DFT results

[r2SCANh] Cu8PbSe12Si3 (P1, no. 1): density = 5.61 g/cm³, energy above competing phases = 50 meV/atom
[r2SCAN+U] FeMn2O6Sb (P21/c, no. 14), (012) face: surface energy = 1.3 J/m²
[r2SCAN] AgEr2O4 (Cmce, no. 64), neutral O vacancy defect, in the oxygen-rich limit: formation energy = 1.7 eV
[r2SCAN] RbCuZrS3 (Pnma), (101) surface: surface energy = 0.4 J/m²
[r2SCAN] Ca2N2Sr (P-3m1, no. 164): volume = 18 Å³ per atom
[r2SCAN] B2 CoHf (Pm-3m, no. 221), elements: metals: energy of the cheapest swap of two unlike atoms = 3.63 eV
[r2SCANh] Ac4AsP3 (Pm-3m, no. 221): volume = 32 Å³ per atom
[r2SCAN] Sr3As4 (Fdd2): electronic permittivity by r2SCAN = 9.70
[r2SCAN] CaFe4P2 (P42/mnm, no. 136), (211) face: surface energy = 1.4 J/m²
[r2SCAN] BBi7Pd16 (P1, no. 1): bulk modulus = 107 GPa
[r2SCAN] Sr2La2Cu2CoO10 (I4/mmm): volume = 12 Å³ per atom
[r2SCAN] Al2Au2InSn (Cmc21, no. 36): density = 9.35 g/cm³, energy above competing phases = 58 meV/atom, cohesive energy = 3.57 eV/atom, states at Fermi level = 0.20 per eV per atom